- ScInN2 (P4/mmm): PET-OMat-S+D3(BJ) (machine-learned potential) formation energy -0.94 eV per atom
- Fe₃CoNi₈ (Pmmm, No. 47): DFT-PBE magnetic moment 1.21 μB per atom